Simulation summary

Cl substitution for Si at the (131) TB of C54 TiSi₂, substitutional on the Si sublattice, 1.5 Å from the grain-boundary plane, coverage 1 atom per 0.73 nm², cell with a shortest and c longest / DFT (r2SCAN) (remark: not checked against measurements) / ΔE_seg from a substitutional site in bulk TiSi₂ (negative = attractive) -0.26 eV